Calculated properties

reaction TaCp(NH)* + H* → Ta(NH)* + CpH* on N-terminated ε-TaN(10-11); harmonic transition-state theory on RPBE//rev-vdW-DF2 (remark: the saddle has no imaginary mode on a rigid slab; the surface itself rearranges; the saddle is only one stage's, and another may be higher; DFT didn't follow the whole path; the saddle is mainly another motion than the bond's breaking); log10 of the forward rate constant in s⁻¹ at 200 °C, per site at unit coverages: -29.0; log10 of the forward rate constant in s⁻¹ at 300 °C, per site at unit coverages: -21.7; log10 of the forward rate constant in s⁻¹ at 400 °C, per site at unit coverages: -16.6; log10 kb (s⁻¹ per site, unit coverages) at 300 °C: -4.8
NiSi2 in Fm-3m, randomly placed Co atoms on Ni sites, 2.9 per 100 lattice sites, or 9% of the Ni sites; DFT-PBEsol; Fermi-level DOS per atom: 0.25 states/(eV atom)
isolated slab with 6 metal-atom layers built from bulk ferroelectric Pca21 HfO2 in the (100) orientation, polar along c, 1 × (2 N in place of 3 O) on each face of the 25 Å² cell; HSE06 on r2SCAN+rVV10 geometries (remark: not checked against measurements; the bare film is only metastable); ΔE_rxn for the bare film reacting with NH3 to release H2O, per 3 O exchanged for 2 N (negative = exothermic): 4.879 eV; ionization energy shift with respect to the bare film (referenced to the bulk band edge, average of both faces): 0.20 eV
silicon (100) surface, initially bare with p(2×2) buckled dimers, with 1.7 × 10¹⁴ S atoms/cm² adsorbed, 1.18 nm² supercell; r2SCAN+rVV10 (remark: this method missed its lab check on level shifts); ΔV_vac relative to the unmodified surface, referenced to the bulk-like potential in the slab interior: 0.11 eV
4H-SiC, sulfur incorporated on the carbon sublattice neighboring antisite silicon on the carbon sublattice (S(C)–Si(C)), 4H polytype, charge +2, C1 symmetry, local vibrational mode: the highest of 3, in a phonon gap; HSE06 at r2SCAN's lattice (remark: its lab check passed, but had no case like this); harmonic frequency ω: 691 1/cm
alpha-Al2O3 in R-3c, La on Al's site next to Mg on Al's site, in its lowest form at each charge; DFT-HSE06 (remark: the supercell may bias an open shell's anisotropy; not checked against measurements); formation energy relative to the unstrained crystal at -1.5% hydrostatic volume strain, defect charge 0: 519 meV; formation energy relative to the unstrained crystal at +1.5% hydrostatic volume strain, defect charge 0: -510 meV; E_form(ε_biax = -2%) − E_form(ε_biax = 0), (001) plane, q = 0: 1357 meV; E_form(ε_biax = +2%) − E_form(ε_biax = 0), (001) plane, q = 0: -1296 meV; formation enthalpy change of the defect in charge state 0 with uniaxial loading along [100] to -1% strain, preferred orientation: 201 meV; formation enthalpy change of the defect in charge state 0 with uniaxial loading along [100] to +1% strain, preferred orientation: -277 meV
Ir_i in amorphous Hf2Si2O5N2, total cell charge +3, mean over cells of the lowest-energy site; DFT-r2SCAN (remark: a learned potential made the glass); atoms-in-molecules (AIM) charge on Ir: 1.33 e; total magnetisation: 0.0 μ_B
amorphous InGaO_x (In/Ga = 1/1), O atom (bonded to 4 In; 2.54 Å from the defect) at an O vacancy (charge 0; the missing O was bonded to 3 In and 1 Ga; nearest metals Ga at 1.6 Å, In at 2.1 Å, In at 2.3 Å, In at 2.6 Å and In at 3.2 Å); LAK on r2SCAN geometries (remark: such values missed their lab check; a learned potential made the glass); oxygen-17 quadrupolar coupling C_Q: -1.72 MHz
beta-Si3N4, palladium incorporated on the silicon sublattice (Pd(Si)), charge +1, spin 1/2, about Cs symmetry, nucleus: Si with 4 N at 1.71 to 1.75 Å, 3.13 Å from the atom with the most spin; r2SCAN on HSE06 geometries; Voronoi spin population of the atom: 0.003 electrons
reaction AlCpCl* → Al(Cp)* + Cl* on Al-terminated Ni2Al3(10-11); rev-vdW-DF2 (remark: this method puts whole depositions too far uphill); ΔE_rxn (species adsorbed separately): -0.18 eV
O/Nb(110) with 1.1 O atoms nm⁻² adsorbed on the originally clean surface, 0.92 nm² supercell; RPBE//r2SCAN+rVV10 (remark: r2SCAN+rVV10 missed its lab check on level shifts); work function: 4.31 eV; ΔΦ relative to the unmodified surface: -0.08 eV
free-standing puckered GeSe ML with F at one Se site; rev-vdW-DF2 (remark: the same atoms are lower as another defect; such values missed their lab check); charge-state transition level (-1/0) referenced to the VBM: 0.57 eV; charge-state transition level (-1/0) under the CBM: 0.62 eV; (0/-1) charge transition level relative to the vacuum level: -4.15 eV
Si3H8* → SiH3SiH2* + SiH3* step on a mixed Ni/Si-terminated NiSi(111) slab carrying 6.9 co-adsorbed Cl per nm², supercell area of 1.16 nm²; rev-vdW-DF2 (remark: this method missed its lab check on clean surfaces' barriers; an adsorbed state may be short-lived); intrinsic activation energy of the surface step, from the adsorbed reactant: 1.93 eV
ZrSi2 in Cmcm, Sc migration by the vacancy mechanism, on Zr's site, paired with a vacancy of Zr, axes c < a < b; RPBE on r2SCAN geometries (remark: the same calculation in r2SCAN missed its lab check); activation energy for diffusion with a frozen-in vacancy concentration: 4.88 eV
amorphous Ga-Zn oxide (Ga:Zn = 5:1), O atom (bonded to 3 Ga at 1.85 to 1.97 Å), defect-free, quenched sample 4; HSE06 on r2SCAN geometries (remark: such values missed their lab check; a learned potential made the glass); oxygen-17 quadrupolar coupling C_Q: 3.65 MHz
amorphous In-Ga-Zn-O (In:Ga:Zn = 1:3:2), metal with a share of the trapped electrons at an O vacancy (charge 0); HSE06 on r2SCAN geometries (remark: such values missed their lab check, which had only other elements; a learned potential made the glass; some sites include a lasting rearrangement of the glass); absolute value of C_Q(¹¹⁵In), averaged over 15 In-occupied sites: 305 MHz; minimum magnitude of the ¹¹⁵In quadrupolar coupling constant C_Q over 15 In sites: 182 MHz; magnitude of the ¹¹⁵In NQCC C_Q, highest of 15 In-occupied sites: 434 MHz; 1σ variation over 15 In sites in the unsigned ¹¹⁵In NMR quadrupolar coupling C_Q: 73 MHz; mean magnitude of the ¹¹⁵In quadrupolar coupling constant C_Q over the 6 sites coordinated by 3 O: 338 MHz; mean magnitude of the ¹¹⁵In quadrupolar coupling constant C_Q over the 7 sites coordinated by 4 O: 278 MHz
ZrF4(-111) in the β phase, reaction Zr* + 4 F* + 4 SiH4(g) → Zr vacancy + ZrH4(g) + 4 SiH3F(g) at a top Zr atom (originally bonded to 6 F), 1.80 nm² supercell; r2SCAN+rVV10 (remark: this method missed its lab check on which materials etch); ΔE_rxn per atom removed (overall reaction): 7.81 eV
Ti at the coincidence interface of Ir(111) with N-terminated TiN(111), substituting for Ir 0.5 Å from the interface plane, one solute atom per 1.02 nm², matched at 16:13 surface cells, rotated by 13.9°, TiN strained by 0.8% and 0.8%; DFT-r2SCAN (remark: not checked against measurements; an idealized interface, with no sites tried inside the TiN); dopant or impurity segregation energy, bulk Ir substitutional site as zero (negative if trapped): -0.59 eV
SiH3Cl adsorbate on the Si termination of NbSi2(10-12) with an existing CH3 adlayer (7.8 CH3 nm⁻²), supercell area of 1.53 nm²; RPBE//rev-vdW-DF2 (remark: the same calculation in rev-vdW-DF2 missed its lab check on clean surfaces; the surface itself rearranges; the layer rearranges into a higher form than its reference, and a lower one may exist; may include a further rebuilding of the surface); energy of adsorption (negative = exothermic): 0.66 eV
isolated slab with 8 metal-atom layers built from bulk ferroelectric Pca21 Hf0.5Zr0.5O2 in the (011) orientation, polar axis along c, alternating Hf/Zr layers, 3 OH⁻ added to the positive face and 3 H⁺ to the negative face per 1×2 cell (75 Å²); r2SCAN+rVV10 (remark: not checked against measurements; it may have no barrier to the lower form; only metastable); average cation–OH bond length for 2-fold coordinated OH on the negative polar surface: 2.24 Å
gaseous BF3, name: boron trifluoride; binary-encounter-Bethe (BEB) theory on G0W0 levels//ωB97X-D3(BJ) (remark: this method missed its lab check); peak electron-impact total ionization cross section (TICS): 4.78 Å²
amorphous In-Ga-Zn-O (In:Ga:Zn = 1:1:4), Zn atom (bonded to 4 O; 3.18 Å from the defect) at an O vacancy holding one H (charge -1; as H on metal; the missing O was bonded to 1 Ga and 2 Zn; nearest metals Zn at 1.4 Å, Ga at 1.8 Å, Zn at 2.0 Å, Zn at 3.4 Å and In at 3.6 Å); DFT-r2SCAN (remark: not checked against measurements; a learned potential made the glass; it may ionize in a larger cell; metals trap two of the electrons, and in HSE06 such forms are almost never as stable as charge +1; without the cell's charged background, about 0.2 eV higher per unit of positive charge; with the core hole its sign may differ); Zn 1s binding energy shift in the initial-state approximation, relative to the Zn mean in the pristine film: -0.48 eV; Zn 1s BE shift (initial state only, same atom, defective minus pristine): 0.04 eV
gaseous GaCl2(NiPr2), name: dichloro(diisopropylamido)gallium; PBE0-D3(BJ)//ωB97X-D3(BJ) (remark: not checked against measurements; the ion is at best metastable); adiabatic ionization energy: 7.70 eV
cubic Y2O3, antimony incorporated on the yttrium sublattice (Sb(Y)), minimum-energy configuration at every charge state; DFT-r2SCAN (remark: not checked against measurements); lowest principal value of the elastic dipole tensor for q = +2, EF = E_VBM (positive = expansive): -9.1 eV; second-largest principal value of the elastic dipole tensor Pij at q = +2 with the Fermi level at the valence band edge (positive sign for expansion): -9.1 eV; P_max(q = +2, EF = E_VBM), largest eigenvalue of the elastic dipole tensor (positive = expansion): -6.4 eV
monoclinic Ga2O3, carbon incorporated on the oxygen sublattice neighboring calcium incorporated on the gallium sublattice (C(O)–Ca(Ga)), minimum-energy configuration at every charge state; DFT-r2SCAN (remark: the pair may not be bound; the supercell may bias an open shell's anisotropy; not checked against measurements); lowest principal value of the elastic dipole tensor for q = -2, EF = E_VBM (positive = expansive): 22.0 eV; second-largest principal value of the elastic dipole tensor Pij at q = -2 with the Fermi level at the valence band edge (positive sign for expansion): 25.6 eV; P_max(q = -2, EF = E_VBM), largest eigenvalue of the elastic dipole tensor (positive = expansion): 26.9 eV
aqueous Si–N hydrolysis of the SiF3-NHSiH3 cluster model of SiN_x with water as the attacking species, 6 additional explicit water molecules, pure water, associative mechanism; ωB97M-V/SMD//B3LYP-D4 (remark: this method missed its lab check; the vibrations don't confirm a saddle); ΔE_elec of TS1 (Si–O formation, H transfer) vs. separated reactants: -18.2 kJ/mol
amorphous In-Ga-Zn-O (In:Ga:Zn = 5:1:6), metal with a share of the trapped electrons at an O vacancy holding one H (charge -1; with two electrons trapped on metals); LAK on r2SCAN geometries (remark: such values missed their lab check, which had only other elements; a learned potential made the glass; most sites may ionize in a larger cell; some sites aren't minima in HSE06; some sites include a lasting rearrangement of the glass; most sites are probably less stable than at charge +1); absolute value of C_Q(¹¹⁵In), averaged over 29 In-occupied sites: 270 MHz; minimum magnitude of the ¹¹⁵In quadrupolar coupling constant C_Q over 29 In sites: 96 MHz; magnitude of the ¹¹⁵In NQCC C_Q, highest of 29 In-occupied sites: 571 MHz; 1σ variation over 29 In sites in the unsigned ¹¹⁵In NMR quadrupolar coupling C_Q: 96 MHz; mean magnitude of the ¹¹⁵In quadrupolar coupling constant C_Q over the 10 sites coordinated by 3 O: 332 MHz; magnitude of the ¹¹⁵In quadrupole coupling constant C_Q (e²qQ/h), mean of 5 sites bonded to 3 O and 1 H: 272 MHz
amorphous InGaO_x (In/Ga = 1/5), O atom (bonded to 1 In and 2 Ga; 2.92 Å from the defect) at interstitial H (charge -1; as H on metal; nearest metals Ga at 1.5 Å, Ga at 3.0 Å, Ga at 3.0 Å, Ga at 3.2 Å and Ga at 3.3 Å); DFT-r2SCAN (remark: not checked against measurements; a learned potential made the glass; usually not the lowest form at this charge; without the cell's charged background, about 0.2 eV higher per unit of positive charge; with the core hole its sign may differ); O 1s binding energy shift in the initial-state approximation, relative to the O mean in the pristine film: -0.10 eV; O 1s BE shift (initial state only, same atom, defective minus pristine): 0.14 eV
C in #227, aluminum-vacancy complex (Al(C)–Va(C)), spin-1/2 center with charge 0, near-Cs symmetry; PBEsol on HSE06 geometries; total spin-up minus spin-down population of the Al atoms: 0.03 electrons; total spin-up minus spin-down population of the C atoms: 0.97 electrons
amorphous GaZnO_x (Ga/Zn = 1/1), O atom (bonded to 1 Ga and 2 Zn; 3.20 Å from the defect) at an O vacancy (charge +2; the missing O was bonded to 1 Ga and 3 Zn; nearest metals Ga at 2.1 Å, Zn at 2.7 Å, Zn at 2.8 Å, Zn at 2.9 Å and Ga at 3.2 Å); DFT-r2SCAN (remark: not checked against measurements; a learned potential made the glass; includes a lasting rearrangement of the glass; without the cell's charged background, about 0.2 eV higher per unit of positive charge; with the core hole its sign may differ); O 1s binding energy shift in the initial-state approximation, relative to the O mean in the pristine film: -0.48 eV; O 1s BE shift (initial state only, same atom, defective minus pristine): -0.01 eV
uncovered (0001) face of ruthenium, band of the C-O stretch of O bonded to C and Ru (the higher in wavenumber of 2 such; one mode per cell) at the reacting site before the step W(CO)5* → W(CO)4* + CO* (earlier: W(CO)6 dissociates at its bond to CO), 1.0 nm² surface cell; DFT-PBEsol; average bond length for the stretching mode: 1.236 Å
cristobalite-like GeSe2 in #122, lithium incorporated on the germanium sublattice (Li(Ge)); r2SCAN+rVV10 (remark: a lower state may be missing); number of singly occupied orbitals in the -3 charge state: 0.0